r2SCAN gives tetragonal (P42/nmc) Hf0.5Zr0.5O2 with Co on 3.12% of the cation sites and compensating vacancies on 1.56% of the O sites (stress-free, one quasi-random Zr16Hf15CoO63 cell) (remark: the same calculation in r2SCAN+rVV10 missed its lab check; the cell is held, and may deform if free) an average low-frequency dielectric constant at constant strain of 70.0, a smallest eigenvalue of the static εr tensor at zero strain change of 19.2, a middle principal static relative permittivity at fixed strain of 90.4 and a maximum principal static dielectric constant, strain-clamped of 100.6.
r2SCAN predicts that polar orthorhombic (Pca21) HfO2 with uncompensated vacancies on 3.12% of the O sites ((111) film at -2% biaxial strain, Hf32O62 cell) (remark: not checked against measurements) has an average low-frequency dielectric constant at constant strain of 20.7, a clamped out-of-plane dielectric constant of the film (static) of 22.0, a mean electronic dielectric constant of 5.06, an ε11^S (static, a = long axis) of 18.6, a static dielectric constant along b at fixed strain of 22.3 and an εcc(0) at fixed strain, c being the polar axis of 21.3.
HSE06 predicts that P21/c-phase Hf0.5Zr0.5O2 with 3.12% of cation sites La, 3.12% of cation sites Gd and 1.56% of O sites vacant to compensate charge (σ = 0, single SQS configuration, Hf15Zr15LaGdO63) has an average low-frequency dielectric constant at constant strain of 18.7, a smallest eigenvalue of the static εr tensor at zero strain change of 16.1, a middle principal static relative permittivity at fixed strain of 19.5 and a maximum principal static dielectric constant, strain-clamped of 20.5.
PBEsol gives Al,Ga-codoped polar orthorhombic (Pca2_1) ZrO2 with Al on 6.25% and Ga on 6.25% of the cation sites and compensating vacancies on 3.12% of the O sites (σ = 0, single SQS configuration, Zr28Al2Ga2O62) (remark: the polar phase is strongly distorted) an average low-frequency dielectric constant at constant strain of 29.4, an ε11^S (static, a = long axis) of 21.7, a static dielectric constant along b at fixed strain of 30.2 and an εcc(0) at fixed strain, c being the polar axis of 36.4.
HSE06 predicts that Pca2₁ ZrO2 with In on 6.25% and Ta on 6.25% of the cation sites (σ = 0, single SQS configuration, Zr28In2Ta2O64) has an average low-frequency dielectric constant at constant strain of 24.9, an ε11^S (static, a = long axis) of 20.9, a static dielectric constant along b at fixed strain of 27.2 and an εcc(0) at fixed strain, c being the polar axis of 26.7.
PBEsol gives vacancy-compensated Yb-doped HfO2 (monoclinic, P21/c) with 12.5% Yb on cation sites and 3.12% vacancies on O sites (σ = 0, single SQS configuration, Hf28Yb4O62) an average low-frequency dielectric constant at constant strain of 17.4, a smallest eigenvalue of the static εr tensor at zero strain change of 14.8, a middle principal static relative permittivity at fixed strain of 17.8 and a maximum principal static dielectric constant, strain-clamped of 19.5.
LDA predicts that polar orthorhombic (Pca21) Hf0.5Zr0.5O2 with Gd on 6.25% of the cation sites and compensating vacancies on 1.56% of the O sites ((001) film at +2% biaxial strain, one quasi-random Hf15Zr15Gd2O63 cell) (remark: not checked against measurements) has an average low-frequency dielectric constant at constant strain of 24.9, a clamped out-of-plane dielectric constant of the film (static) of 25.6, a mean electronic dielectric constant of 5.26, an ε11^S (static, a = long axis) of 21.5, a static dielectric constant along b at fixed strain of 27.7 and an εcc(0) at fixed strain, c being the polar axis of 25.6.
r2SCAN+rVV10 gives (Y, Nb)-codoped t-HfO2 (P42/nmc) with dopants on 6.25% and 6.25% of cation sites, respectively (σ = 0, single SQS configuration, Hf28Y2Nb2O64) (remark: this method missed its lab check; the tetragonal cell is distorted, and is tetragonal only on average; the cell is held, and may deform if free) an average low-frequency dielectric constant at constant strain of 50.1, a smallest eigenvalue of the static εr tensor at zero strain change of 20.3, a middle principal static relative permittivity at fixed strain of 57.6 and a maximum principal static dielectric constant, strain-clamped of 72.2.
PBEsol gives TiO2 (anatase, 8 f.u.) with Ti partially replaced by 1 Be and 2 Sb (lowest-energy configuration found, relaxed to zero stress, space group P1, parent anatase axes with a ≤ b, single domain at 0 K and constant strain) (remark: the same calculation in r2SCAN+rVV10 missed its lab check) a mean static dielectric constant ε0 of 29.2, a static relative permittivity along the a axis of 24.6, a static dielectric constant along b of 46.8 and a static dielectric constant along c of 16.3.
r2SCAN gives tetragonal (P42/nmc) Hf0.5Zr0.5O2 with Ti on 18.8% of the cation sites (stress-free, one quasi-random Hf13Zr13Ti6O64 cell) (remark: the same calculation in r2SCAN+rVV10 missed its lab check; the tetragonal cell is distorted, and is tetragonal only on average; the cell is held, and may deform if free) an average low-frequency dielectric constant at constant strain of 42.3, a smallest eigenvalue of the static εr tensor at zero strain change of 19.9, a middle principal static relative permittivity at fixed strain of 33.5 and a maximum principal static dielectric constant, strain-clamped of 73.6.
PBEsol gives vacancy-compensated Sc-doped HfO2 (monoclinic, P21/c) with 18.8% Sc on cation sites and 4.69% vacancies on O sites (σ = 0, single SQS configuration, Hf26Sc6O61) an average low-frequency dielectric constant at constant strain of 17.4, a smallest eigenvalue of the static εr tensor at zero strain change of 15.0, a middle principal static relative permittivity at fixed strain of 17.9 and a maximum principal static dielectric constant, strain-clamped of 19.3.
r2SCAN+rVV10 predicts that tetragonal (P42/nmc) ZrO2 with La on 12.5% of the cation sites and compensating vacancies on 3.12% of the O sites, with the dopants filling adjacent cation planes in turn, normal to the polar phase's a axis (σ = 0, Zr28La4O62 supercell) (remark: this method missed its lab check; the tetragonal cell is distorted, and is tetragonal only on average; the cell is held, and may deform if free; functionals disagree widely) has an average low-frequency dielectric constant at constant strain of 49.7, a smallest eigenvalue of the static εr tensor at zero strain change of 28.5, a middle principal static relative permittivity at fixed strain of 36.0 and a maximum principal static dielectric constant, strain-clamped of 84.5.
r2SCAN+rVV10 with PBEsol's Born charges and ε∞ gives La/Al co-doped CaTiO3 perovskite (1 La replacing Ca and 1 Al replacing Ti per 8 f.u.) (one SQS supercell relaxed to zero stress, P1 symmetry, apc ≤ bpc ≤ cpc, monodomain, fixed-strain response at T = 0 K) (remark: this method missed its lab check; a very soft mode makes the permittivity uncertain along one axis; functionals disagree over twofold along one direction; the cell is polar, so this may be a frozen ferroelectric's response; r2SCAN+rVV10 overestimates undoped CaTiO3's permittivity) a mean static dielectric constant ε0 of 249, a static relative permittivity along the a axis of 204, a static dielectric constant along b of 331 and a static dielectric constant along c of 213.
r2SCAN+rVV10 gives Cr-doped polar orthorhombic ZrO2 (Pca2₁) with Cr on 12.5% of cation sites and charge-compensating vacancies on 3.12% of O sites (σ = 0, single SQS configuration, Zr28Cr4O62) an average low-frequency dielectric constant at constant strain of 24.6, an ε11^S (static, a = long axis) of 21.4, a static dielectric constant along b at fixed strain of 24.8 and an εcc(0) at fixed strain, c being the polar axis of 27.6.
r2SCAN+rVV10 predicts that Hf0.5Zr0.5O2:Ce (Pca2₁, Ce on 6.25% of cation sites) ((111) film, in-plane biaxial strain +3%, a single quasi-random Hf15Zr15Ce2O64 configuration) (remark: not checked against measurements) has an average low-frequency dielectric constant at constant strain of 29.4, a clamped out-of-plane dielectric constant of the film (static) of 27.8, a mean electronic dielectric constant of 5.01, an ε11^S (static, a = long axis) of 22.6, a static dielectric constant along b at fixed strain of 31.5 and an εcc(0) at fixed strain, c being the polar axis of 34.1.
PBEsol gives anatase TiO2:Sc,H (1 Sc replacing Ti, 1 interstitial H, 16-formula-unit cell) (lowest arrangement found, stress-free, space group Pm, the ideal anatase cell's axes a ≤ b, single domain at 0 K and fixed strain) (remark: the same calculation in r2SCAN+rVV10 missed its lab check) a mean static dielectric constant ε0 of 51.9, a static relative permittivity along the a axis of 70.0, a static dielectric constant along b of 58.6 and a static dielectric constant along c of 27.2.
HSE06 predicts that Hf0.5Zr0.5O2 in the tetragonal P42/nmc structure with Y replacing 6.25% of the cations and F replacing 3.12% of the anions (σ = 0, single SQS configuration, Hf15Zr15Y2O62F2) (remark: the same calculation in r2SCAN+rVV10 missed its lab check; the tetragonal cell is distorted, and is tetragonal only on average) has an average low-frequency dielectric constant at constant strain of 37.3, a smallest eigenvalue of the static εr tensor at zero strain change of 20.0, a middle principal static relative permittivity at fixed strain of 36.4 and a maximum principal static dielectric constant, strain-clamped of 55.6.
LDA gives monoclinic (P21/c) HfO2 with La on 6.25% of the cation sites and compensating vacancies on 1.56% of the O sites (stress-free, one quasi-random Hf30La2O63 cell) an average low-frequency dielectric constant at constant strain of 18.1, a smallest eigenvalue of the static εr tensor at zero strain change of 15.1, a middle principal static relative permittivity at fixed strain of 19.0 and a maximum principal static dielectric constant, strain-clamped of 20.4.
PBEsol predicts that polar orthorhombic (Pca21) Hf0.5Zr0.5O2 with Y on 12.5% of the cation sites and compensating vacancies on 3.12% of the O sites ((001) film at 0% biaxial strain, one quasi-random Hf14Zr14Y4O62 cell) (remark: not checked against measurements) has an average low-frequency dielectric constant at constant strain of 25.6, a clamped out-of-plane dielectric constant of the film (static) of 29.5, a mean electronic dielectric constant of 5.14, an ε11^S (static, a = long axis) of 21.6, a static dielectric constant along b at fixed strain of 25.8 and an εcc(0) at fixed strain, c being the polar axis of 29.5.
PBEsol predicts that orthorhombic Pca2₁ Hf0.5Zr0.5O2 (σ = 0, single SQS configuration, Hf16Zr16O64) has an average low-frequency dielectric constant at constant strain of 24.2, an ε11^S (static, a = long axis) of 21.3, a static dielectric constant along b at fixed strain of 26.8 and an εcc(0) at fixed strain, c being the polar axis of 24.6.
LDA gives polar orthorhombic (Pca21) HfO2 with uncompensated vacancies on 6.25% of the O sites (stress-free, Hf32O60 cell) (remark: not checked against measurements) an average low-frequency dielectric constant at constant strain of 22.1, a mean electronic dielectric constant of 6.21, an ε11^S (static, a = long axis) of 20.5, a static dielectric constant along b at fixed strain of 24.2 and an εcc(0) at fixed strain, c being the polar axis of 21.6.
LDA gives Zr-substituted anatase TiO2 (6 Zr on Ti sites per 8 formula units) (single quasirandom cell, relaxed to σ = 0, SG P-1, ideal anatase axes a ≤ b, one domain, 0 K, constant strain) (remark: the same calculation in r2SCAN+rVV10 missed its lab check) a mean static dielectric constant ε0 of 20.5, a static relative permittivity along the a axis of 22.0, a static dielectric constant along b of 23.9 and a static dielectric constant along c of 15.7.
LDA predicts that (La, Nb)-codoped t-HfO2 (P42/nmc) with dopants on 6.25% and 6.25% of cation sites, respectively (0% biaxial strain relative to the polar phase's (001) plane, lowest-energy orientation for this phase, one Hf28La2Nb2O64 SQS cell) (remark: the same calculation in r2SCAN+rVV10 missed its lab check) has an average low-frequency dielectric constant at constant strain of 63.4, an ε⊥ at constant strain (4-fold axis in-plane) of 70.2, a smallest eigenvalue of the static εr tensor at zero strain change of 21.0, a middle principal static relative permittivity at fixed strain of 70.2 and a maximum principal static dielectric constant, strain-clamped of 99.1.
r2SCAN predicts that (Sc, W)-codoped t-Hf0.5Zr0.5O2 (P42/nmc) with dopants on 6.25% and 3.12% of cation sites, respectively (σ = 0, single SQS configuration, Zr15Hf14Sc2WO64) (remark: the same calculation in r2SCAN+rVV10 missed its lab check) has an average low-frequency dielectric constant at constant strain of 68.5, a smallest eigenvalue of the static εr tensor at zero strain change of 18.8, a middle principal static relative permittivity at fixed strain of 73.6 and a maximum principal static dielectric constant, strain-clamped of 113.0.
PBEsol predicts that La/Al co-doped SrTiO3 perovskite (1 La replacing Sr and 1 Al replacing Ti per 4 f.u.) (lowest arrangement found, (111) film at +2% biaxial strain, space group P1, pseudocubic axes a ≤ b ≤ c, single domain at 0 K and fixed strain) (remark: the same calculation in r2SCAN+rVV10 missed its lab check; functionals disagree on how polar it is; for one orientation of the dopants; the cell is polar, so this may be a frozen ferroelectric's response; omits the quantum motion that keeps real SrTiO3 non-polar) has a mean static dielectric constant ε0 of 111, a static dielectric constant εs normal to the film plane of 95.5, a static relative permittivity along the a axis of 143, a static dielectric constant along b of 93.2 and a static dielectric constant along c of 97.9.
LDA gives Ba-doped polar orthorhombic Hf0.5Zr0.5O2 (Pca2₁) with Ba on 3.12% of cation sites and charge-compensating vacancies on 1.56% of O sites (σ = 0, single SQS configuration, Zr16Hf15BaO63) an average low-frequency dielectric constant at constant strain of 23.2, an ε11^S (static, a = long axis) of 20.6, a static dielectric constant along b at fixed strain of 24.6 and an εcc(0) at fixed strain, c being the polar axis of 24.3.
r2SCAN gives monoclinic P21/c ZrO2 (epitaxially strained to the (011) plane of the polar phase at -1% biaxial strain, in its own lowest-energy orientation) (remark: not checked against measurements) an average low-frequency dielectric constant at constant strain of 23.8, a static permittivity normal to the film (at fixed strain, with its long axis at about 45° to the film's normal, its twofold axis in the film's plane and the normal within its acute angle) of 20.7, a mean electronic dielectric constant of 4.86, a smallest eigenvalue of the static εr tensor at zero strain change of 17.6, a middle principal static relative permittivity at fixed strain of 25.2 and a maximum principal static dielectric constant, strain-clamped of 28.6.
PBEsol gives tetragonal (P42/nmc) Hf0.5Zr0.5O2 with Ba on 3.12% of the cation sites and compensating vacancies on 1.56% of the O sites (clamped to the polar phase's (001) plane at -3% biaxial strain, in its own lowest orientation, one quasi-random Zr16Hf15BaO63 cell) (remark: the same calculation in r2SCAN+rVV10 missed its lab check; the tetragonal cell is distorted, and is tetragonal only on average) an average low-frequency dielectric constant at constant strain of 29.1, a mechanically clamped static dielectric constant in the film's thickness direction, with the fourfold axis in that direction of 21.0, a smallest eigenvalue of the static εr tensor at zero strain change of 21.0, a middle principal static relative permittivity at fixed strain of 30.3 and a maximum principal static dielectric constant, strain-clamped of 36.1.
r2SCAN+rVV10 with PBEsol's Born charges and ε∞ predicts that TiO2 (anatase, 8 f.u.) with Ti partially replaced by 1 Sc and 1 P (Cm symmetry, lowest in energy of the configurations tested, zero-stress cell, axes as in ideal anatase (a ≤ b), single domain at constant strain and 0 K) (remark: this method missed its lab check) has a mean static dielectric constant ε0 of 29.5, a static relative permittivity along the a axis of 36.9, a static dielectric constant along b of 32.5 and a static dielectric constant along c of 19.2.
r2SCAN gives tetragonal P42/nmc ZrO2 with Ga substituting 12.5% of the cation sites and charge-compensating vacancies on 3.12% of the O sites (-2% biaxial strain relative to the polar phase's (001) plane, lowest-energy orientation for this phase, one Zr28Ga4O62 SQS cell) (remark: the same calculation in r2SCAN+rVV10 missed its lab check; the tetragonal cell is distorted, and is tetragonal only on average) an average low-frequency dielectric constant at constant strain of 29.6, a mechanically clamped static dielectric constant in the film's thickness direction, with the fourfold axis in that direction of 25.6, a smallest eigenvalue of the static εr tensor at zero strain change of 25.6, a middle principal static relative permittivity at fixed strain of 29.7 and a maximum principal static dielectric constant, strain-clamped of 33.5.
r2SCAN predicts that monoclinic (P21/c) ZrO2 with Ca on 9.38% of the cation sites and compensating vacancies on 4.69% of the O sites (stress-free, one quasi-random Zr29Ca3O61 cell) has an average low-frequency dielectric constant at constant strain of 19.5, a smallest eigenvalue of the static εr tensor at zero strain change of 17.0, a middle principal static relative permittivity at fixed strain of 20.1 and a maximum principal static dielectric constant, strain-clamped of 21.3.
r2SCAN predicts that HfO2:Al,Ta (3.12 and 3.12 cat%, respectively) in the monoclinic P21/c phase (σ = 0, single SQS configuration, Hf30AlTaO64) has an average low-frequency dielectric constant at constant strain of 18.1, a smallest eigenvalue of the static εr tensor at zero strain change of 14.9, a middle principal static relative permittivity at fixed strain of 18.7 and a maximum principal static dielectric constant, strain-clamped of 20.5.